| Crystal | Case | Theory | Remark | E_seg relative to the most stable site in bulk Mo, averaged per solute atom (negative if bound) [eV] |
|---|---|---|---|---|
| S-decorated asymmetric Σ75 (3 -4 0)/(2 -11 10) grain boundary (52.2°) in bcc Mo | lowest arrangement found, 2.69 solute atoms per nm² | DFT-PBEsol | not checked against measurements | -2.69 |